Simulation summary

L12 Ag3In, substitutional aluminum on the silver site (Al_Ag), 1 in 24 | HSE06 | electronic density of states near the Fermi level (within about 0.4 eV): 0.256 states/eV per atom
CaPt4Ge2 in P42/mnm | PBEsol | electronic density of states near the Fermi level (within about 0.4 eV): 0.422 states/eV per atom | Hill shear modulus: 48.44 GPa | polycrystalline Young's modulus (Hill): 132.9 GPa | single-crystal elastic constant C11: 214.8 GPa | single-crystal elastic constant C12: 157.3 GPa | single-crystal elastic constant C13: 140.5 GPa
rhombohedral AuPt3 in R-3m, neutral carbon interstitial (C_i), 36-atom cell | PBEsol (remark: doubtful: it relaxed to a cell whose proportions differ from the given one's by over 8%) | electronic density of states near the Fermi level (within about 0.4 eV): 1.047 states/eV per atom
Mg6AuZn in C2/m, Pt substituting for Au, 1 in 4 | LDA | electronic density of states near the Fermi level (within about 0.4 eV): 0.325 states/eV per atom
trigonal Au2CuNi3Sn6 in P-31m, neutral native gold interstitial (Au_i), 36-atom cell | PBEsol | electronic density of states near the Fermi level (within about 0.4 eV): 0.410 states/eV per atom
orthorhombic BCuTi in Cmcm, substitutional carbon on the boron site (C_B), 1 in 10 | LDA | electronic density of states near the Fermi level (within about 0.4 eV): 0.301 states/eV per atom
Ni5SiSe2 in I4/mmm | LDA | electronic density of states near the Fermi level (within about 0.4 eV): 0.557 states/eV per atom
monoclinic Ca3Ge4Mg4 in C2/m | r2SCAN+rVV10 | electronic density of states near the Fermi level (within about 0.4 eV): 0.126 states/eV per atom
cubic CrS2 in Pa-3, substitutional chlorine on the sulfur site (Cl_S), 12.5% Cl | LDA | electronic density of states near the Fermi level (within about 0.4 eV): 0.521 states/eV per atom | degree of spin polarisation around EF: -10.43 % | M_tot per cell: 8.937 Bohr magnetons | maximum spin magnetic moment on a single atom: 2.509 Bohr magnetons
cubic AsCoNi in F-43m | OFR2 | electronic density of states near the Fermi level (within about 0.4 eV): 0.728 states/eV per atom
Sn5Ge4Si in Cm | LDA | electronic density of states near the Fermi level (within about 0.4 eV): 0.087 states/eV per atom
Pt4Sn in C2/c | r2SCAN | electronic density of states near the Fermi level (within about 0.4 eV): 0.550 states/eV per atom